formula & space group & system & functional & density of electronic states g(E) within roughly 0.2 eV on either side of the Fermi level [states/eV per atom] \\
\hline
GaCoZr$_{2}$ & P2$_{1}$/m & - & LDA & 0.842 \\
AuNb$_{4}$SiC$_{2}$(11$\bar{2}$0) surface & P$\bar{6}$m2 & t$_{film}$ = 7.9 Å & HSE06 & 0.379 \\